Calculations on TaNbS5 (No. 31) with MS2 (remark: doubtful: it includes the strain energy of another functional's geometry) yield an E_f of -0.66 eV atom⁻¹.

With PET-MAD-S 1.6 (machine-learned potential), we obtain for Pb2CGe (No. 160) an E_f of 0.97 eV atom⁻¹.